Calculated properties

With PBEsol ΔSCF on r²SCAN+rVV10 geometries, we obtain for an N atom (in C6H18N3Ti; bonded to 2 C and Ti, and to Co of the surface) of the adsorbed product of the step Ti(NMe2)4 → Ti(NMe2)3* + NMe2* on bare Co(0001) (coverage 1.19 per nm²) (remark: not checked against measurements; the product may have lower forms) a core-level N 1s binding-energy shift (relative to N bonded to 2 C and Ti in gaseous Ti(NMe2)4, after adding the adsorbate-free surface's work function) of 0.57 eV.

Calculations on an N atom (bonded to 1 N at 1.26 Å and 2 Ga at 2.02 to 2.08 Å; 1.6 Å from the defect's centre; 5.7 Å into the GaN from the interface at the N face (000-1) of GaN) at a Ga vacancy (charge +3; 4.2 Å into the GaN from the interface at the N face (000-1) of GaN) in a stack of Al2O3/GaN(0001) with HSE06 ΔSCF (remark: atoms' shifts narrowly missed their lab check; one small model of the interface; the glass has partly ordered; atoms move off their sites; not converged with the cell's size) yield a core-level N 1s binding-energy shift (relative to the mean line inside the GaN without the defect) of 2.64 eV.

With r²SCAN ΔSCF on r²SCAN+rVV10 geometries, we obtain for an N atom (bonded to H and 2 C, and to Hf of the surface; donating an H bond to O) of intact adsorbed HNEtMe on hydroxylated m-HfO2(-111) with terminal and bridging OH coverages of 2.3 and 2.3 nm⁻² (areal coverage of 0.76 per square nanometer) (remark: not checked against measurements) a core-level N 1s binding-energy shift (relative to N bonded to H and 2 C in gaseous HNEtMe) of -0.32 eV, an initial-state part of the N 1s shift (relative to N bonded to H and 2 C in gaseous HNEtMe) of 1.34 eV and a final-state (screening) part of the N 1s shift (relative to N bonded to H and 2 C in gaseous HNEtMe) of -1.66 eV.

Calculations on an N atom (in C4H12NO3Si; bonded to H, C and Si; accepting an H bond from O, donating an H bond to O) of the adsorbed product of the step O-SiH2(NHtBu)* + O3 → O-SiH(NHtBu)(OOOH)* (earlier: SiH2(NHtBu)2 binds at O-H and loses NHtBu as tBuNH2) on OH-terminated α-cristobalite SiO2(101) bearing 4.9 single Si–OH groups per square nanometer (areal coverage of 0.61 per square nanometer) with PBEsol ΔSCF on r²SCAN+rVV10 geometries (remark: not checked against measurements; the product may have lower forms) yield a core-level N 1s binding-energy shift (relative to N bonded to H, C and Si in gaseous SiH2(NHtBu)2) of 0.62 eV.

Calculations on an N atom (in a molecule with no bond to the surface; bonded to 2 H and C; accepting an H bond from N, donating 2 H bonds to N) of intact adsorbed (3-aminopropyl)triethoxysilane on β-Si3N4(0001) with 6.0 NH2 and 6.0 NH per nm² (coverage 0.67 per nm²) with PBEsol ΔSCF on r²SCAN+rVV10 geometries (remark: not checked against measurements) yield a core-level N 1s binding-energy shift (relative to N bonded to 2 H and C in gaseous APTES) of -2.07 eV.

Calculations on the complex formed by a N substitutional on C and a Ge substitutional on Si (NC–GeSi) in 4H-SiC (4H polytype, charge +1, on the Si site with 4 C at 1.89 to 1.90 Å and the C site with 4 Si at 1.88 to 1.90 Å, atom: N with 3 Si at 1.88 to 1.89 Å and 1 Ge at 2.03 Å, part of the defect) with HSE06 ΔSCF on r²SCAN geometries (remark: such values missed their lab check) yield a core-level N 1s binding-energy shift (relative to N on C's site at charge +1) of -0.13 eV.

Calculations on the complex formed by a Hf substitutional on Al and a Ga substitutional on Al (HfAl–GaAl) in wurtzite AlN (charge -1, atom: N with 3 Al at 1.79 to 1.95 Å and 1 Hf at 2.02 Å, 2.0 Å from the defect) with HSE06 ΔSCF on r²SCAN geometries (remark: such values missed their lab check) yield a core-level N 1s binding-energy shift (relative to the perfect crystal) of -2.09 eV.

Calculations on an N atom (bonded to 2 C and Zr, and to Ge of the surface; one of 2 alike) of intact adsorbed Zr(NMe2)4 on bare Ge(100) in the p(2×2) buckled-dimer reconstruction (areal coverage of 0.78 per square nanometer) with r²SCAN ΔSCF on r²SCAN+rVV10 geometries (remark: not checked against measurements) yield a core-level N 1s binding-energy shift (relative to N bonded to 2 C and Zr in gaseous Zr(NMe2)4) of 0.86 eV, an initial-state part of the N 1s shift (relative to N bonded to 2 C and Zr in gaseous Zr(NMe2)4) of 2.69 eV and a final-state (screening) part of the N 1s shift (relative to N bonded to 2 C and Zr in gaseous Zr(NMe2)4) of -1.83 eV.

With r²SCAN ΔSCF on HSE06 geometries, we obtain for an N atom (bonded to 3 Si at 1.79 to 1.82 Å; 2.4 Å from the defect's centre; 5.0 Å into the amorphous Si3N4 from the interface at the Ga face (0001) of GaN) at an N vacancy (charge -1; 3.7 Å into the amorphous Si3N4 from the interface at the Ga face (0001) of GaN) in a stack of Si3N4 on polar-face GaN (remark: atoms' shifts narrowly missed their lab check; one small model of the interface; includes a wider rearrangement of the stack; atoms move off their sites; a lower structure may be missing; includes this model's interface dipole) a core-level N 1s binding-energy shift (relative to the mean line inside the GaN without the defect) of -0.17 eV.

With PBEsol ΔSCF on HSE06 geometries, we obtain for an N atom (bonded to 3 Si at 1.74 to 1.78 Å; 4.3 Å from the defect's centre; 4.5 Å into the amorphous Si3N4 from the interface) at an N vacancy (charge +1; 1.6 Å into the amorphous Si3N4 from the interface) in a stack of Si3N4 on (001)-oriented Si (remark: atoms' shifts narrowly missed their lab check; one small model of the interface) a core-level N 1s binding-energy shift (relative to the same atom without the defect) of 0.22 eV, an initial-state part of the N 1s shift (relative to the same atom without the defect) of 0.31 eV and a final-state (screening) part of the N 1s shift (relative to the same atom without the defect) of -0.09 eV.

With r²SCAN ΔSCF on r²SCAN+rVV10 geometries, we obtain for an N atom (in C8H21N2Si; bonded to H, C and Si; donating an H bond to O) of reacted SiH2(NHtBu)2 (split into C8H21N2Si (on O) and H (on Mo)) on Mo(110), with half a layer of O in threefold hollows (2×1) (coverage 0.55 per nm²) (remark: not checked against measurements; other products may be lower) a core-level N 1s binding-energy shift (relative to N bonded to H, C and Si in gaseous SiH2(NHtBu)2, after adding the adsorbate-free surface's work function) of 0.08 eV, an initial-state part of the N 1s shift (relative to N bonded to H, C and Si in gaseous SiH2(NHtBu)2, after adding the adsorbate-free surface's work function) of 2.33 eV and a final-state (screening) part of the N 1s shift (relative to N bonded to H, C and Si in gaseous SiH2(NHtBu)2, after adding the adsorbate-free surface's work function) of -2.25 eV.

Calculations on an N atom (bonded to 3 Ga at 1.86 to 1.88 Å; 0.0 Å from the defect's centre; 1.0 Å into the Al0.25Ga0.75N from the interface at the N face (000-1) of Al0.25Ga0.75N) at an N dangling bond (backed by three Ga) (charge -1; 1.0 Å into the Al0.25Ga0.75N from the interface at the N face (000-1) of Al0.25Ga0.75N) in a stack of Al2O3 on Al0.25Ga0.75N(0001) with r²SCAN ΔSCF on HSE06 geometries (remark: atoms' shifts narrowly missed their lab check; one small model of the interface; the glass has partly ordered) yield a core-level N 1s binding-energy shift (relative to the mean line inside the Al0.25Ga0.75N without the defect) of -1.53 eV.

With PBEsol ΔSCF on r²SCAN+rVV10 geometries, we obtain for an N atom (in N2; bonded to N, and to 3 Ta of the surface; one of 2 alike) of reacted N2O (split into N2 (on Ta) and O (on Ta)) on bare (110)-oriented tantalum surface (areal coverage of 0.81 per square nanometer) (remark: not checked against measurements; other products may be lower) a core-level N 1s binding-energy shift (relative to N bonded to N in gaseous N2O, after adding the adsorbate-free surface's work function) of -5.27 eV.

Calculations on an N atom (bonded to 2 H and C, and to Si of the surface) of intact adsorbed MeNH2 on bare NiSi(010), in the setting Pnma, whose b is the shortest axis (coverage 0.89 per nm²) with RPBE ΔSCF on r²SCAN+rVV10 geometries (remark: not checked against measurements; the thin slab distorts; the surface is metastable, as it has a lower form) yield a core-level N 1s binding-energy shift (relative to N bonded to 2 H and C in gaseous MeNH2, after adding the adsorbate-free surface's work function) of 0.46 eV.

With r²SCAN ΔSCF on HSE06 geometries, we obtain for an N atom (bonded to 3 Si at 1.75 to 1.88 Å; 2.9 Å from the defect's centre; 2.0 Å into the amorphous Si4O5N2 from the interface) at an N vacancy (charge 0; spin moment 1 μB; 1.6 Å into the amorphous Si4O5N2 from the interface) in a stack of Si4O5N2 on (001)-oriented Si (remark: atoms' shifts narrowly missed their lab check; one small model of the interface; the mean of any spin-split line; the carrier is trapped on other atoms nearby) a core-level N 1s binding-energy shift (relative to the same atom without the defect) of 0.08 eV.

Calculations on an N atom (bonded to 2 H, and to 2 Cu of the surface) of intact adsorbed NH2 on bare (100)-oriented copper surface (areal coverage of 0.99 per square nanometer) with RPBE ΔSCF on r²SCAN+rVV10 geometries (remark: not checked against measurements) yield a core-level N 1s binding-energy shift (relative to N bonded to 3 H in gaseous NH3, after adding the adsorbate-free surface's work function) of -3.53 eV.

Calculations on an N atom (bonded to 2 C and Al; accepting an H bond from O) of intact adsorbed Al(NMe2)3 on silicon (100) surface (2×1) whose dimers each carry one hydrogen atom and one OH group, with all the groups on the same side of the row (areal coverage of 0.85 per square nanometer) with HSE06 ΔSCF on r²SCAN+rVV10 geometries (remark: not checked against measurements; the surface is metastable, as it has a lower form; at best metastable, as a reacted form is lower) yield a core-level N 1s binding-energy shift (relative to N bonded to 2 C and Al in gaseous Al(NMe2)3) of -1.06 eV.

Calculations on an N atom (in C6H16NSi; bonded to 2 C and Si, and to Al of the surface) of the adsorbed product of the step SiH3* → SiH2* + H* (earlier: SiH3(NiPr2) dissociates at its bond to NiPr2) on Al2O3(0001) (α phase, clean surface) (areal coverage of 0.73 per square nanometer) with HSE06 ΔSCF on r²SCAN+rVV10 geometries (remark: not checked against measurements; the product may have lower forms) yield a core-level N 1s binding-energy shift (relative to N bonded to 2 C and Si in gaseous SiH3(NiPr2)) of -0.57 eV.

With PBEsol ΔSCF on r²SCAN+rVV10 geometries, we obtain for an N atom (bonded to 2 C and Ta) of intact adsorbed Ta(NtBu)(NEt2)3 on bare Ru(0001) (coverage 0.63 per nm²) (remark: not checked against measurements) a core-level N 1s binding-energy shift (relative to N bonded to 2 C and Ta in gaseous Ta(NtBu)(NEt2)3, after adding the adsorbate-free surface's work function) of 0.04 eV.

Calculations on an N atom (bonded to 4 Ga at 1.93 to 1.95 Å; 3.1 Å from the defect's centre; 1.4 Å into the GaN from the interface at the Ga face (0001) of GaN) at an N vacancy (charge +1; 3.9 Å into the GaN from the interface at the Ga face (0001) of GaN) in a stack of SiO2 on polar-face GaN with HSE06 ΔSCF (remark: atoms' shifts narrowly missed their lab check; one small model of the interface) yield a core-level N 1s binding-energy shift (relative to the mean line inside the GaN without the defect) of 0.29 eV.

With r²SCAN ΔSCF on r²SCAN+rVV10 geometries, we obtain for an N atom (bonded to 3 Si, and to Ti of the surface) of intact adsorbed trisilylamine on OH-terminated anatase TiO2(001) (4.7 terminal OH nm⁻²) (areal coverage of 0.78 per square nanometer) (remark: not checked against measurements; the real surface's full reconstruction is left out) a core-level N 1s binding-energy shift (relative to N bonded to 3 Si in gaseous SiH3(NSi2H6)) of -0.76 eV, an initial-state part of the N 1s shift (relative to N bonded to 3 Si in gaseous SiH3(NSi2H6)) of 0.91 eV and a final-state (screening) part of the N 1s shift (relative to N bonded to 3 Si in gaseous SiH3(NSi2H6)) of -1.67 eV.

With HSE06 ΔSCF, we obtain for an N atom (bonded to 2 Si at 1.73 to 1.76 Å and 1 Al at 1.95 Å; 0.0 Å from the defect's centre; 1.1 Å into the amorphous Si3N4 from the interface at the metal face (0001) of Al0.25Ga0.75N) at an N dangling bond (backed by two Si and one Al) (charge 0; spin moment 1 μB; 1.1 Å into the amorphous Si3N4 from the interface at the metal face (0001) of Al0.25Ga0.75N) in a stack of Si3N4 on polar-face Al0.25Ga0.75N (remark: atoms' shifts narrowly missed their lab check; one small model of the interface; the mean of any spin-split line; the carrier is trapped on other atoms nearby) a core-level N 1s binding-energy shift (relative to the same atom without the defect) of -2.10 eV.

Calculations on an N atom (bonded to 2 C and Ta, and to Zn of the surface) of intact adsorbed Ta(NMe2)5 on InGaZnO4 (amorphous, bare surface) (areal coverage of 0.86 per square nanometer) with HSE06 ΔSCF on r²SCAN+rVV10 geometries (remark: not checked against measurements; one small patch, and a learned potential made the glass; partly dissociated, with a bond stretched by over 18%; at best metastable, as a reacted form is lower; a bond of the surface opens) yield a core-level N 1s binding-energy shift (relative to N bonded to 2 C and Ta in gaseous Ta(NMe2)5, a mean over 5 such atoms) of 0.84 eV.

With PBEsol ΔSCF on r²SCAN+rVV10 geometries, we obtain for an N atom (in C8H26HfN4; bonded to 2 C and Hf; one of 2 alike) of reacted Hf(NMe2)4 (turned into C8H26HfN4 (with H2 from the slab, on O)) on hydroxylated monoclinic ZrO2(001), with 7.5 bridging OH per nm² (coverage 0.93 per nm²) (remark: not checked against measurements; other products may be lower) a core-level N 1s binding-energy shift (relative to N bonded to 2 C and Hf in gaseous Hf(NMe2)4) of -0.35 eV.

Calculations on an N atom (bonded to 3 Si at 1.73 to 1.83 Å; 3.2 Å from the defect's centre; 0.3 Å into the amorphous SiO2 from the interface) at a Si dangling bond (backed by three Si) with N in place of the Si (charge 0; 1.8 Å into the Si from the interface) in a stack of nitrided SiO2/Si(001) with HSE06 ΔSCF (remark: atoms' shifts narrowly missed their lab check; one small model of the interface) yield a core-level N 1s binding-energy shift (relative to the same atom without the defect) of 0.10 eV.

Calculations on an N atom (bonded to 1 Al at 1.90 Å and 3 Ga at 1.95 to 1.97 Å; 3.9 Å from the defect's centre; 5.9 Å into the Al0.25Ga0.75N from the interface at the N face (000-1) of Al0.25Ga0.75N) at interstitial H (charge -1; 4.5 Å into the Al0.25Ga0.75N from the interface at the N face (000-1) of Al0.25Ga0.75N) in a stack of SiO2 on polar-face Al0.25Ga0.75N with PBEsol ΔSCF on HSE06 geometries (remark: atoms' shifts narrowly missed their lab check; one small model of the interface) yield a core-level N 1s binding-energy shift (relative to the same atom without the defect) of -0.28 eV, an initial-state part of the N 1s shift (relative to the same atom without the defect) of -0.29 eV and a final-state (screening) part of the N 1s shift (relative to the same atom without the defect) of 0.01 eV.

Calculations on an N atom (in C2H6N; bonded to 2 C, and to In of the surface) of the adsorbed product of the step Hf(NMe2)4 → Hf(NMe2)3* + NMe2* on bare InAs(110) surface (areal coverage of 0.64 per square nanometer) with HSE06 ΔSCF on r²SCAN+rVV10 geometries (remark: not checked against measurements; the product may have lower forms) yield a core-level N 1s binding-energy shift (relative to N bonded to 2 C and Hf in gaseous Hf(NMe2)4) of -1.44 eV.

Calculations on an N atom (bonded to O and Co) of gaseous tricarbonyl(nitrosyl)cobalt (Co(CO)3(NO)) (single molecule in vacuum) with all-electron r²SCAN ΔSCF on r²SCAN+rVV10 geometries yield a core-level N 1s binding-energy shift (relative to N bonded to 3 H in gaseous NH3) of 2.96 eV.

Calculations on an N atom (bonded to 4 Ga at 1.93 to 1.97 Å; 3.2 Å from the defect's centre; 6.1 Å into the GaN from the interface at the N face (000-1) of GaN) at an N vacancy (charge +1; 6.2 Å into the GaN from the interface at the N face (000-1) of GaN) in a stack of pseudomorphic Al0.25Ga0.75N on GaN(0001) with PBEsol ΔSCF on HSE06 geometries (remark: atoms' shifts narrowly missed their lab check; one small model of the interface; the alloy is an ordered stand-in) yield a core-level N 1s binding-energy shift (relative to the same atom without the defect) of 0.36 eV, an initial-state part of the N 1s shift (relative to the same atom without the defect) of 0.45 eV and a final-state (screening) part of the N 1s shift (relative to the same atom without the defect) of -0.09 eV.

With HSE06 ΔSCF on r²SCAN+rVV10 geometries, we obtain for an N atom (in N2, which has no bond to the surface; bonded to N; one of 2 alike) of reacted N2O (split into N2 (with no bond to the surface) and O (on Si)) on Si0.5Ge0.5(100)-(2×1), with one Cl on each dimer atom (coverage 0.82 per nm²) (remark: not checked against measurements; one random arrangement of the alloy; other products may be lower; less sure, as electrons probably drifted into a level that the hole pulls down; a charge-transfer final state, so the main line may lie higher) a core-level N 1s binding-energy shift (relative to N bonded to N in gaseous N2O) of -1.45 eV.

With PBEsol ΔSCF on r²SCAN+rVV10 geometries, we obtain for an N atom (bonded to 2 C and Sn, and to Ti of the surface) of intact adsorbed Sn(NMe2)4 on bare TiN(100) (coverage 0.86 per nm²) (remark: not checked against measurements; at best metastable, as a reacted form is lower) a core-level N 1s binding-energy shift (relative to N bonded to 2 C and Sn in gaseous Sn(NMe2)4, after adding the adsorbate-free surface's work function) of -0.94 eV.

With r²SCAN ΔSCF on r²SCAN+rVV10 geometries, we obtain for an N atom (bonded to 3 C and Al) of intact adsorbed AlH3(NMe3) on bare (111)-oriented rhodium surface (areal coverage of 1.01 per square nanometer) (remark: not checked against measurements; partly dissociated, with a bond stretched by over 18%; the hole is probably overscreened in this small cell) a core-level N 1s binding-energy shift (relative to N bonded to 3 C and Al in gaseous AlH3(NMe3), after adding the adsorbate-free surface's work function) of 0.82 eV and a final-state (screening) part of the N 1s shift (relative to N bonded to 3 C and Al in gaseous AlH3(NMe3), after adding the adsorbate-free surface's work function) of -1.66 eV.